SiO2(101) surface (α-cristobalite) bearing 4.9 OH/nm² as single silanols, reaction O-Y(MeCp)2* + O3 → O-Y(MeCp)(MeCpO3)* (oxidant's insertion; following O-H* + Y(MeCp)3 → O-Y(MeCp)2* + MeCpH; the grafted Y is bonded to one O and one OH of the surface), 1.63 nm² cell by transition-state theory on rev-vdW-DF2//r2SCAN+rVV10 (remark: not checked against measurements; one determinant describes ozone poorly) → log10 of the rate of crossing the barrier in s⁻¹ (from the gas at 1 Torr, per free site, 400 °C) 4.7
amorphous In-Ga-Zn-O (In:Ga:Zn = 2:1:2), metal with a share of the trapped electrons at an O vacancy holding one H (charge -1; with two electrons trapped on metals) by LAK on r2SCAN geometries (remark: such values missed their lab check, which had only other elements; a learned potential made the glass; most sites may ionize in a larger cell; some sites aren't minima in HSE06; some sites include a lasting rearrangement of the glass; most sites are probably less stable than at charge +1) → size of the quadrupole coupling C_Q of ¹¹⁵In (mean over 28 sites where that is In) 267 MHz, size of the quadrupole coupling C_Q of ¹¹⁵In (lowest of 28 sites where that is In) 94 MHz, size of the quadrupole coupling C_Q of ¹¹⁵In (highest of 28 sites where that is In) 462 MHz, scatter (1σ) of the size of the quadrupole coupling C_Q of ¹¹⁵In (over 28 sites where that is In) 87 MHz, size of the quadrupole coupling C_Q of ¹¹⁵In (mean over the 6 sites where it's bonded to 3 O) 323 MHz, size of the quadrupole coupling C_Q of ¹¹⁵In (mean over the 13 sites where it's bonded to 4 O) 257 MHz